Crystal, Case, Functional, Remark, Result
initially clean asymmetric-dimer Si(100)-p(2×2) with F added to a coverage of 10.2 × 10¹⁴ atoms/cm², "recoil ejection of F from the surface, primary knock-on atom F in the topmost position, 1 F–Si bond to the slab, directed along the normal toward vacuum, 1.18 nm² cell, 0 K", RPBE on r2SCAN geometries, the same calculation in r2SCAN missed its lab check on differences between elements' cohesive energies, frozen-atom removal energy (to take neutral F far away with every atom frozen) 5.46 eV
"initially bare TiN(100), then modified (N replaced by 3 F: 5.6 per nm²)", "recoil ejection of F from the surface, kick along the outward normal to the F atom, which has 1 F-Ti bond to the surface and lies 0.02 Å below the highest atom, 0.71 nm² cell at 0 K", r2SCAN+rVV10 on r2SCAN geometries, not checked against measurements, frozen-atom removal energy (to take neutral F far away with every atom frozen) 6.27 eV
"H-covered Si0.5Ge0.5(100)(2×1) (two H per dimer, one on each atom)", "recoil ejection of H from the surface, primary knock-on atom H in the topmost position, 1 H–Ge bond to the slab, directed along the normal toward vacuum, 1.22 nm² cell, 0 K", r2SCAN+rVV10 on r2SCAN geometries, not checked against measurements, frozen-atom removal energy (to take neutral H far away with every atom frozen) 3.18 eV
"hydroxylated monoclinic HfO2(-111), with 2.3 terminal OH and 2.3 bridging OH per nm², then modified (OH replaced by Cl: 3.1 per nm²)", "recoil ejection of Cl from the surface, kick along the outward normal to the Cl atom, which has 2 Cl-Hf bonds to the surface and lies 0.28 Å below the highest atom, 1.31 nm² cell at 0 K", RPBE on r2SCAN geometries, not checked against measurements, frozen-atom removal energy (to take neutral Cl far away with every atom frozen) 5.12 eV
amorphous SiO2 with 4.1 Si-CH3 per nm², "recoil ejection of CH3 from the surface, kick along the outward normal to the group CH3 as a whole, which has 1 C-Si bond to the surface and whose C lies 0.82 Å below the highest atom, 1.45 nm² cell at 0 K", r²SCAN, not checked against measurements; a learned potential made the glass, frozen-atom removal energy (to take neutral CH3 far away with every atom frozen) 4.43 eV
"initially bare W(110), then modified (added H: 3.5 per nm²)", "recoil ejection of H from the surface, kick along the outward normal to the H atom, which has 3 H-W bonds to the surface and is outermost, 0.85 nm² cell at 0 K", RPBE on r2SCAN geometries, the same calculation in r2SCAN missed its lab check on differences between elements' cohesive energies, frozen-atom removal energy (to take neutral H far away with every atom frozen) 2.96 eV
clean Cu(111) surface after addition of 4.6 Br/nm², "recoil ejection of Br from the surface, Br sitting 0.01 Å below the top atom, 3-fold coordinated to substrate Cu, kicked straight out along the normal, lateral cell area 0.66 nm², 0 K", RPBE on r2SCAN geometries, the same calculation in r2SCAN missed its lab check on differences between elements' cohesive energies, frozen-atom removal energy (to take neutral Br far away with every atom frozen) 2.55 eV
rearranged amorphous Si3N4 with NH2 and NH groups, "recoil ejection of Si(NH2) from the surface, whole Si(NH2) group kicked along the outward surface normal, 3 Si–N bonds to the surface, group's Si atom 2.25 Å below the topmost atom, 1.16 nm² cell, 0 K", PBEsol on r2SCAN geometries, not checked against measurements; a learned potential made the glass, frozen-atom removal energy (to take neutral Si(NH2) far away with every atom frozen) 12.49 eV
bare rutile GeO2(110), "recoil ejection of O from the surface, 1.07 nm² slab at 0 K, outermost O launched along the outward normal, 2 bonds to substrate Ge", RPBE on r2SCAN geometries, not checked against measurements, frozen-atom removal energy (to take neutral O far away with every atom frozen) 5.72 eV